{"formula": "Ba2FeSbSe5", "sg": "Pnma", "case": "121Sb Mössbauer spectrum", "xc": "r2SCAN+rVV10", "Sb quadrupole coupling constant [mm/s]": 7.69, "antimony electric field gradient (V_zz) [×10²¹ V/m²]": -17.5, "asymmetry parameter η of the Sb EFG tensor": 0.30}